First-principles data

When a Ga atom (with a share of the trapped electrons; neighbours O at 1.92, 1.93 and 2.01 Å; nearest metal Zn at 2.44 Å; 1.61 Å from the defect) at an O vacancy (charge 0; the missing O was bonded to 1 Ga and 3 Zn; nearest metals Zn at 1.4 Å, Ga at 1.6 Å, Zn at 2.0 Å, Zn at 2.0 Å and Ga at 3.1 Å) in amorphous mixed oxide of indium, gallium and zinc in the atomic proportions 1:3:2 is calculated with HSE06 ΔSCF on r2SCAN geometries (remark: not checked against measurements; a learned potential made the glass), the ΔBE(Ga 2p) relative to the Ga mean in the defect-free film is -0.24 eV.
When a Ga atom (with a share of the trapped electrons; neighbours O at 1.83, 1.87 and 1.90 Å; nearest metal Ga at 2.59 Å; 1.48 Å from the defect) at an O vacancy (charge 0; the missing O was bonded to 1 In and 2 Ga; nearest metals Ga at 1.5 Å, Ga at 1.5 Å, In at 2.3 Å, Ga at 2.7 Å and Ga at 3.5 Å) in amorphous In-Ga-Zn oxide (In:Ga:Zn = 2:3:1) is calculated with HSE06 ΔSCF on r2SCAN geometries (remark: not checked against measurements; a learned potential made the glass), the ΔBE(Ga 2p) relative to the Ga mean in the defect-free film is -0.41 eV.
We ran HSE06 ΔSCF on r2SCAN geometries on a sulfur–vacancy defect pair (SO–VO) in β-gallia (space group C2/m, no. 12) (charge 0, on the O site with 3 Ga at 1.84 to 1.94 Å, atom: Ga with 2 O at 1.90 to 1.91 Å, 1 S at 2.23 Å and 1 Ga at 2.53 Å, 1.4 Å from the defect) (remark: such values missed their lab check, which had only other elements) and found that its Ga 2p core-level shift relative to the same site in the perfect crystal is -0.31 eV and its Ga 2p binding energy minus its site-averaged value in the defect-free lattice is -0.27 eV.
We ran r2SCAN ΔSCF on a Ga atom (neighbours O at 1.82, 1.83, 1.84 and 1.88 Å; nearest metal Ga at 2.88 Å) in low-density non-crystalline InGaZnO4 (mass density 4.75 g/cm³) (no defects, quench #1) (remark: not checked against measurements; a learned potential made the glass) and found that its ΔBE(Ga 2p) relative to the Ga mean in the defect-free film is -0.30 eV.
When a Ga atom (neighbours O at 1.79, 1.85, 1.87 and 1.88 Å; nearest metal In at 2.99 Å) in amorphous mixed oxide of indium, gallium and zinc in the atomic proportions 2:1:1 (no defects, quench #7) is calculated with r2SCAN ΔSCF (remark: not checked against measurements; a learned potential made the glass), the ΔBE(Ga 2p) relative to the Ga mean in the defect-free film is -0.09 eV.
When a gallium–carbon defect pair (Ga_Si–C_i) in elemental silicon (charge -1, atom: Ga with 4 Si at 2.40 to 2.60 Å, part of the defect) is calculated with r2SCAN ΔSCF (remark: such values missed their lab check, which had only other elements; one k-point can split like atoms by about 0.3 eV), the Ga 2p core-level binding energy shift relative to substitutional Ga on the Si site in charge state -1 is 0.46 eV, the initial-state component of the Ga 2p XPS chemical shift, referenced to gallium substituting for silicon in the -1 charge state is 0.41 eV and the core-hole screening contribution to the Ga 2p binding-energy shift with respect to substitutional Ga_Si with charge -1 is 0.05 eV.
When zinc on the gallium site (ZnGa) in gallium(III) nitride (charge -1, atom: Ga with 4 N at 1.91 to 1.96 Å, 3.2 Å from the defect) is calculated with PBEsol ΔSCF on r2SCAN geometries (remark: such values missed their lab check, which had only other elements), the ΔBE(Ga 2p) vs. defect-free bulk is -0.48 eV.
We ran LAK ΔSCF on r2SCAN geometries on a Ga atom (neighbours O at 1.83, 1.87 and 1.90 Å; H at 1.55 Å; nearest metal Ga at 3.16 Å; 1.55 Å from the defect) at an O vacancy holding two H (charge 0; as two H on metals; the missing O was bonded to 1 In, 2 Ga and 1 Zn; nearest metals Ga at 1.8 Å, Ga at 2.1 Å, In at 2.1 Å, Zn at 2.6 Å and Zn at 3.6 Å) in amorphous mixed oxide of indium, gallium and zinc in the atomic proportions 1:2:1 (remark: not checked against measurements; a learned potential made the glass) and found that its ΔBE(Ga 2p) relative to the Ga mean in the defect-free film is -0.39 eV.
When a gallium–hydrogen defect pair (Ga_Hf–H_i) in hafnium zirconate (space group Pc, no. 7) (polar orthorhombic phase, Hf and Zr in alternate (001) planes, charge -2, atom: Ga with 6 O at 1.97 to 2.29 Å, part of the defect) is calculated with PBEsol ΔSCF on r2SCAN geometries (remark: such values missed their lab check, which had only other elements), the Ga 2p core-level binding energy shift relative to substitutional Ga on the Hf site in charge state -1 is -0.08 eV.
We ran r2SCAN ΔSCF on a Ga atom (neighbours O at 1.84, 1.86, 1.99, 2.01 and 2.11 Å; nearest metal Ga at 2.83 Å; 3.4 Å from the defect) at interstitial H (charge +1; as a hydroxyl; nearest metals Ga at 2.4 Å, Ga at 2.6 Å, Ga at 2.6 Å, Ga at 2.8 Å and Ga at 3.4 Å) in a-GaZnO (Ga:Zn = 5:1) (remark: not checked against measurements; a learned potential made the glass; includes a lasting rearrangement of the glass; without the cell's charged background, about 0.2 eV higher per unit of positive charge) and found that its ΔBE(Ga 2p) relative to the Ga mean in the defect-free film is -0.02 eV.
We ran PBEsol ΔSCF on HSE06 geometries on a Ga atom (bonded to 4 N at 1.94 to 1.97 Å; 3.0 Å from the defect's centre; 5.9 Å into the GaN from the interface at the Ga face (0001) of GaN) at interstitial H (charge +1; 4.7 Å into the GaN from the interface at the Ga face (0001) of GaN) in a stack of slab of GaN with SiO2-covered polar faces (remark: atoms' shifts narrowly missed their lab check; one small model of the interface) and found that its ΔBE (Ga 2p, same atom, with defect minus without) is 0.35 eV, its Ga 2p ΔBE, initial-state part (with defect minus without, same atom) is 0.35 eV and its final-state relaxation contribution to the Ga 2p BE shift vs. the same atom with no defect is 0.00 eV.
When a Ga atom (with a share of the trapped electrons; neighbours O at 1.84, 1.86 and 1.90 Å; nearest metal Zn at 2.55 Å; 1.73 Å from the defect) at an O vacancy (charge 0; the missing O was bonded to 1 In, 1 Ga and 2 Zn; nearest metals Ga at 1.7 Å, Zn at 1.7 Å, In at 1.8 Å, Zn at 2.3 Å and In at 3.4 Å) in amorphous mixed oxide of indium, gallium and zinc in the atomic proportions 1:1:2 is calculated with HSE06 ΔSCF on r2SCAN geometries (remark: not checked against measurements; a learned potential made the glass), the ΔBE(Ga 2p) relative to the Ga mean in the defect-free film is -0.62 eV.
When a Ga atom (neighbours O at 1.84, 1.85 and 1.87 Å; H at 1.59 Å; nearest metal Ga at 3.08 Å; 1.59 Å from the defect) at an O vacancy holding two H (charge 0; as two H on metals; the missing O was bonded to 2 In and 1 Ga; nearest metals Ga at 1.8 Å, In at 2.1 Å, In at 2.4 Å, Ga at 3.4 Å and Zn at 3.5 Å) in amorphous mixed oxide of indium, gallium and zinc in the atomic proportions 3:1:2 is calculated with LAK ΔSCF on r2SCAN geometries (remark: not checked against measurements; a learned potential made the glass), the ΔBE(Ga 2p) relative to the Ga mean in the defect-free film is 0.40 eV.
When a Ga atom (bonded to 4 O at 1.80 to 1.89 Å; 6.4 Å into the amorphous InGaZnO4 from the interface) in a stack of atomistic model 2 of the all-amorphous SiO2-on-InGaZnO4 stack is calculated with HSE06 ΔSCF (remark: atoms' shifts narrowly missed their lab check; one small model of the interface), the Ga 2p core-level shift with respect to the mean binding energy in the a-InGaZnO4 interior is -0.03 eV.
We ran HSE06 ΔSCF on r2SCAN geometries on a Ga atom (neighbours O at 1.82, 1.87, 2.06 and 2.34 Å; H at 1.55 Å; nearest metal Ga at 2.87 Å; 1.55 Å from the defect) at an O vacancy holding two H (charge 0; as two H on metals; the missing O was bonded to 1 In and 2 Ga; nearest metals Ga at 1.9 Å, Ga at 2.0 Å, In at 2.3 Å, In at 3.2 Å and Ga at 3.2 Å) in a-InGaO (In:Ga = 3:1) (remark: not checked against measurements; a learned potential made the glass) and found that its ΔBE(Ga 2p) relative to the Ga mean in the defect-free film is -0.02 eV.
When a Ga atom (bonded to 1 O at 1.99 Å and 3 As at 2.45 to 2.63 Å; 0.7 Å into the GaAs from the interface) in a stack of HfO2/GaAs(110) stack is calculated with r2SCAN ΔSCF on HSE06 geometries (remark: atoms' shifts narrowly missed their lab check; one small model of the interface), the ΔE_B(Ga 2p) referenced to the average line position inside the GaAs is 0.37 eV.
We ran PBEsol ΔSCF on HSE06 geometries on a Ga atom (bonded to 6 O at 1.87 to 2.12 Å; 2.5 Å into the β-Ga2O3 from the interface) in a stack of amorphous SiO2 on β-Ga2O3(-201) (remark: atoms' shifts narrowly missed their lab check; one small model of the interface) and found that its Ga 2p XPS chemical shift from the mean line in the interior of the β-Ga2O3 layer is -0.15 eV, its initial-state part of the Ga 2p shift (relative to the mean line inside the β-Ga2O3) is -0.25 eV and its final-state (screening) part of the Ga 2p shift (relative to the mean line inside the β-Ga2O3) is 0.10 eV.
We ran r2SCAN ΔSCF on a Ga atom (neighbours O at 1.84, 1.90, 1.94, 1.96 and 2.03 Å; nearest metal Ga at 2.92 Å; 2.51 Å from the defect) at interstitial H (charge +1; as a hydroxyl; nearest metals Ga at 2.5 Å, Ga at 2.5 Å, Ga at 2.7 Å, Ga at 2.7 Å and Ga at 2.8 Å) in amorphous mixed oxide of indium, gallium and zinc in the atomic proportions 1:4:1 (remark: not checked against measurements; a learned potential made the glass; without the cell's charged background, about 0.2 eV higher per unit of positive charge) and found that its ΔBE(Ga 2p) relative to the Ga mean in the defect-free film is 0.28 eV.
When an oxygen–hydrogen defect pair (O_As–H_i) in gallium(III) arsenide (charge +2, atom: Ga with 1 O at 2.05 Å and 3 As at 2.42 to 2.50 Å, 2.1 Å from the defect) is calculated with r2SCAN ΔSCF (remark: such values missed their lab check, which had only other elements; one k-point can split like atoms by about 0.3 eV), the ΔBE(Ga 2p) vs. defect-free bulk is 0.88 eV, the initial-state Ga 2p binding-energy shift with respect to the pristine crystal is 0.68 eV and the final-state term of the Ga 2p CLS (referenced to the defect-free bulk) is 0.20 eV.
We ran HSE06 ΔSCF on r2SCAN geometries on a Ga atom (with a share of the trapped electrons; neighbours O at 1.88, 1.97 and 2.02 Å; H at 1.71 Å; nearest metal In at 2.59 Å; 1.71 Å from the defect) at an O vacancy holding one H (charge -1; as H on metal; the missing O was bonded to 3 Ga; nearest metals Ga at 1.8 Å, Ga at 1.9 Å, Ga at 2.2 Å, Ga at 3.3 Å and Ga at 3.9 Å) in a-InGaO (In:Ga = 1:5) (remark: not checked against measurements; a learned potential made the glass; metals trap two of the electrons, and in HSE06 such forms are almost never as stable as charge +1; without the cell's charged background, about 0.2 eV higher per unit of positive charge) and found that its ΔBE(Ga 2p) relative to the Ga mean in the defect-free film is -0.51 eV.
When a Ga atom (neighbours O at 1.83, 1.89, 1.95 and 2.01 Å; H at 1.82 Å; nearest metal In at 3.03 Å; 1.82 Å from the defect) at interstitial H (charge -1; as H on metal; nearest metals Ga at 1.8 Å, In at 1.9 Å, Ga at 2.8 Å, In at 3.1 Å and In at 3.3 Å) in amorphous mixed oxide of indium, gallium and zinc in the atomic proportions 2:2:1 is calculated with r2SCAN ΔSCF (remark: not checked against measurements; a learned potential made the glass; usually not the lowest form at this charge; without the cell's charged background, about 0.2 eV higher per unit of positive charge), the ΔBE(Ga 2p) relative to the Ga mean in the defect-free film is -0.27 eV.
We ran HSE06 ΔSCF on r2SCAN geometries on a Ga atom (neighbours O at 1.84, 1.86 and 1.87 Å; H at 1.57 Å; nearest metal Ga at 2.97 Å; 1.57 Å from the defect) at an O vacancy holding one H (charge -1; as H on metal; the missing O was bonded to 3 Ga; nearest metals Ga at 1.8 Å, Ga at 1.9 Å, Ga at 2.3 Å, Zn at 3.1 Å and Zn at 3.2 Å) in a-GaZnO (Ga:Zn = 1:1) (remark: not checked against measurements; a learned potential made the glass; metals trap two of the electrons, and in HSE06 such forms are almost never as stable as charge +1; without the cell's charged background, about 0.2 eV higher per unit of positive charge) and found that its ΔBE(Ga 2p) relative to the Ga mean in the defect-free film is -0.08 eV.
We ran HSE06 ΔSCF on r2SCAN geometries on a Ga atom (neighbours O at 1.84, 1.90 and 1.91 Å; H at 1.56 Å; nearest metal Zn at 2.91 Å; 1.56 Å from the defect) at an O vacancy holding one H (charge +1; as H on metal; the missing O was bonded to 1 In, 1 Ga and 1 Zn; nearest metals Ga at 2.0 Å, Zn at 2.3 Å, In at 2.7 Å, Zn at 3.3 Å and Zn at 3.5 Å) in amorphous mixed oxide of indium, gallium and zinc in the atomic proportions 1:3:6 (remark: not checked against measurements; a learned potential made the glass; includes a lasting rearrangement of the glass; without the cell's charged background, about 0.2 eV higher per unit of positive charge) and found that its ΔBE(Ga 2p) relative to the Ga mean in the defect-free film is 0.19 eV.
We ran PBEsol ΔSCF on HSE06 geometries on a Ga atom (bonded to 2 O at 1.90 to 1.93 Å and 2 As at 2.42 to 2.47 Å; 1.0 Å into the In0.5Ga0.5As from the interface) in a stack of Al2O3 on cation-terminated In0.5Ga0.5As(001) (remark: atoms' shifts narrowly missed their lab check; one small model of the interface; the alloy is an ordered stand-in) and found that its ΔE_B(Ga 2p) referenced to the average line position inside the In0.5Ga0.5As is 0.11 eV, its initial-state component of the gallium 2p chemical shift from the mean peak position inside the In0.5Ga0.5As is -0.42 eV and its screening contribution to the Ga 2p binding energy shift relative to the average in the In0.5Ga0.5As interior is 0.53 eV.
We ran HSE06 ΔSCF on r2SCAN geometries on a Ga atom (with a share of the trapped electrons; neighbours O at 1.88, 1.88 and 1.94 Å; nearest metal Ga at 2.58 Å; 1.59 Å from the defect) at an O vacancy (charge 0; the missing O was bonded to 1 In and 2 Ga; nearest metals Ga at 1.5 Å, Ga at 1.6 Å, In at 2.3 Å, In at 3.5 Å and Ga at 3.6 Å) in a-InGaO (In:Ga = 1:1) (remark: not checked against measurements; a learned potential made the glass; includes a lasting rearrangement of the glass) and found that its ΔBE(Ga 2p) relative to the Ga mean in the defect-free film is -0.23 eV.
We ran r2SCAN ΔSCF on a Ga atom (neighbours O at 1.93, 1.94, 1.98 and 1.98 Å; H at 1.74 Å; nearest metal In at 3.12 Å; 1.58 Å from the defect) at an O vacancy holding one H (charge +1; as H on metal; the missing O was bonded to 2 In and 1 Ga; nearest metals Ga at 1.6 Å, In at 2.2 Å, In at 2.6 Å, In at 3.2 Å and In at 3.6 Å) in amorphous mixed oxide of indium, gallium and zinc in the atomic proportions 3:1:1 (remark: not checked against measurements; a learned potential made the glass; without the cell's charged background, about 0.2 eV higher per unit of positive charge) and found that its ΔBE(Ga 2p) relative to the Ga mean in the defect-free film is 0.46 eV.